DFT results

* Hf4Bi3Sb5 in Fmm2: HSE06 volume 25 Å³ per atom
* Hf2PtS2Te4 in Cm: r2SCAN+D3(BJ) volume 27 Å³ per atom